Simulation summary

Fe2Co2Al (No. 166) by r2SCAN+rVV10 -> formation energy -0.28 eV/atom